Crystal; Space group; Method; Result
TaRu5Si4; P4/mmm; PBEsol; "shear modulus (Hill average) 95.68 GPa; Young's modulus (Hill average) 257.4 GPa; elastic constant C11 496.2 GPa; elastic constant C12 153.9 GPa; elastic constant C13 190.2 GPa; elastic constant C33 430.1 GPa"
Sc3IrGa2Al3; P-62m; PET-OMat-S (machine-learned potential); "shear modulus (Hill average) 67.41 GPa; Young's modulus (Hill average) 164.7 GPa; elastic constant C11 175.7 GPa; elastic constant C12 45.69 GPa; elastic constant C13 71.01 GPa; elastic constant C33 161.0 GPa"
GeSi13; R3m; MACE-MPA-0 (machine-learned potential); "shear modulus (Hill average) 48.27 GPa; Young's modulus (Hill average) 121.8 GPa; elastic constant C11 161.0 GPa; elastic constant C12 53.36 GPa; elastic constant C13 41.05 GPa; elastic constant C33 172.2 GPa"
Cu6Hf2ZrAs6; P-31m; PET-OMAD-S (machine-learned potential); "shear modulus (Hill average) 17.77 GPa; Young's modulus (Hill average) 50.78 GPa; highest zone-centre vibration of the computed cell 261.1 cm⁻¹; energy of mixing from Cu2HfAs2 and Cu2ZrAs2 in the P-3m1 structure 0.151 meV/atom; Poisson's ratio (Hill average) 0.429"
Cs3RbK2Sb2; P3m1; PBEsol; "shear modulus (Hill average) 6.19 GPa; Young's modulus (Hill average) 15.69 GPa; elastic constant C11 21.24 GPa; elastic constant C12 8.46 GPa; elastic constant C13 4.97 GPa"
MnAu2Ag; I-4m2; SevenNet-l3i5 (machine-learned potential); "shear modulus (Hill average) 18.40 GPa; Young's modulus (Hill average) 52.38 GPa; elastic constant C11 129.8 GPa; elastic constant C12 96.87 GPa; elastic constant C13 108.0 GPa; elastic constant C33 143.3 GPa"
PoHgSe2; C2/m; rVV10; "shear modulus (Hill average) 15.20 GPa; Young's modulus (Hill average) 39.30 GPa; Poisson's ratio (Hill average) 0.293"
Y4Se3STe2; C2; PET-OMAD-S (machine-learned potential); "shear modulus (Hill average) 23.33 GPa; Young's modulus (Hill average) 58.81 GPa; highest zone-centre vibration of the computed cell 264.3 cm⁻¹; energy of mixing from Y2Se2Te and Y2S2Te in the Immm structure 3.394 meV/atom; Poisson's ratio (Hill average) 0.261; longitudinal speed of sound in a polycrystal 3.864 km/s"
Mg2Pb3S3Se2; R3m; PET-OMAD-S (machine-learned potential); "shear modulus (Hill average) 28.25 GPa; Young's modulus (Hill average) 72.71 GPa; elastic constant C11 86.15 GPa; elastic constant C12 34.81 GPa; elastic constant C13 44.77 GPa; elastic constant C33 92.86 GPa"
Hf2InN; R3m; PET-OMat-S (machine-learned potential); "shear modulus (Hill average) 81.38 GPa; Young's modulus (Hill average) 204.5 GPa; elastic constant C11 258.9 GPa; elastic constant C12 83.51 GPa; elastic constant C13 86.16 GPa; elastic constant C33 232.1 GPa"
Rb2Na2MgCd3Bi4; Fmm2; r2SCAN; "shear modulus (Hill average) 8.66 GPa; Young's modulus (Hill average) 22.30 GPa; energy of mixing from RbNaMg2Bi2 and RbNaCd2Bi2 in the P4mm structure -3.421 meV/atom; Poisson's ratio (Hill average) 0.288; longitudinal speed of sound in a polycrystal 2.253 km/s; transverse speed of sound in a polycrystal 1.230 km/s"
InGaS2Se; Cmc2_1; PET-OMAD-S+D3(BJ) (machine-learned potential); "shear modulus (Hill average) 18.59 GPa; Young's modulus (Hill average) 47.55 GPa; Poisson's ratio (Hill average) 0.279"
HfTiZrNi4Si4; Imm2; HSE06; "shear modulus (Hill average) 119.5 GPa; Young's modulus (Hill average) 295.4 GPa; highest zone-centre vibration of the computed cell 440.5 cm⁻¹; energy of mixing from Hf2ZrNi4Si4 and Ti2ZrNi4Si4 in the Immm structure 5.233 meV/atom; Poisson's ratio (Hill average) 0.236; longitudinal speed of sound in a polycrystal 6.825 km/s"
Fr4RbBr5; Immm; PBEsol; "shear modulus (Hill average) 5.49 GPa; Young's modulus (Hill average) 14.35 GPa; Poisson's ratio (Hill average) 0.306; longitudinal speed of sound in a polycrystal 2.021 km/s; transverse speed of sound in a polycrystal 1.069 km/s"
Ti3NbCo2; P4/mmm; MACE-MPA-0 (machine-learned potential); "shear modulus (Hill average) 27.99 GPa; Young's modulus (Hill average) 79.22 GPa; elastic constant C11 186.2 GPa; elastic constant C12 152.0 GPa; elastic constant C13 136.7 GPa; elastic constant C33 181.9 GPa"
Pb2Sn8SeSTe8; Cmmm; MACE-MPA-0 (machine-learned potential); "shear modulus (Hill average) 19.51 GPa; Young's modulus (Hill average) 50.00 GPa; highest zone-centre vibration of the computed cell 158.1 cm⁻¹; energy of mixing from PbSn4SeTe4 and PbSn4STe4 in the I4/mmm structure 0.023 meV/atom; Poisson's ratio (Hill average) 0.281; longitudinal speed of sound in a polycrystal 3.144 km/s"
Ni3AgSn2Sb; Cm; MACE-MPA-0 (machine-learned potential); "shear modulus (Hill average) 33.24 GPa; Young's modulus (Hill average) 88.56 GPa; Poisson's ratio (Hill average) 0.332; longitudinal speed of sound in a polycrystal 3.925 km/s; transverse speed of sound in a polycrystal 1.967 km/s; elastic Debye temperature 251.8 K"
MgCd3S2Se2; R3m; MACE-MPA-0 (machine-learned potential); "shear modulus (Hill average) 14.08 GPa; Young's modulus (Hill average) 38.32 GPa; elastic constant C11 69.97 GPa; elastic constant C12 35.97 GPa; elastic constant C13 30.95 GPa; elastic constant C33 76.66 GPa"
Cu3Ag6Pd3Sn4; Cm; SevenNet-0 (machine-learned potential); "shear modulus (Hill average) 16.73 GPa; Young's modulus (Hill average) 47.44 GPa; highest zone-centre vibration of the computed cell 172.9 cm⁻¹; energy of mixing from Cu3Ag3Sn2 and Ag3Pd3Sn2 in the Pmm2 structure -18.84 meV/atom; Poisson's ratio (Hill average) 0.418; longitudinal speed of sound in a polycrystal 3.486 km/s"
Cu2CoBr4; I-42m; MACE-MPA-0 (machine-learned potential); "shear modulus (Hill average) 9.11 GPa; Young's modulus (Hill average) 23.33 GPa; elastic constant C11 27.60 GPa; elastic constant C12 10.95 GPa; elastic constant C13 14.94 GPa; elastic constant C33 22.75 GPa"
In4PAs2Sb; I-42m; SevenNet-l3i5 (machine-learned potential); "shear modulus (Hill average) 21.39 GPa; Young's modulus (Hill average) 55.43 GPa; elastic constant C11 67.18 GPa; elastic constant C12 34.41 GPa; elastic constant C13 34.40 GPa; elastic constant C33 66.78 GPa"
CePd2Al3In5; Cm; PET-OMat-S (machine-learned potential); "shear modulus (Hill average) 26.37 GPa; Young's modulus (Hill average) 70.10 GPa; highest zone-centre vibration of the computed cell 281.6 cm⁻¹; energy of mixing from CePd2Al8 and CePd2In8 in the C2/m structure 47.41 meV/atom; Poisson's ratio (Hill average) 0.329; longitudinal speed of sound in a polycrystal 3.841 km/s"
Ga13CN; R3m; PBEsol; "shear modulus (Hill average) 35.59 GPa; Young's modulus (Hill average) 91.88 GPa; highest zone-centre vibration of the computed cell 692.8 cm⁻¹; Poisson's ratio (Hill average) 0.291; longitudinal speed of sound in a polycrystal 4.720 km/s; transverse speed of sound in a polycrystal 2.564 km/s"
Cd2Al8Sb2AsP5Se2; Pm; PET-OMAD-S (machine-learned potential); "shear modulus (Hill average) 30.48 GPa; Young's modulus (Hill average) 79.33 GPa; highest zone-centre vibration of the computed cell 427.1 cm⁻¹; energy of mixing from CdAl4SbAs3Se and CdAl4SbP3Se in the Pm structure -0.301 meV/atom; Poisson's ratio (Hill average) 0.301; longitudinal speed of sound in a polycrystal 5.319 km/s"